Compound, Space group, Functional, Mean bond length between the Sc site and its 8 nearest neighbours [Å]
Bi₄Sc₂O₉, C2/m, r²SCAN, 2.438
NbSc₂LiO₆, P2₁/c, HSE06, 2.354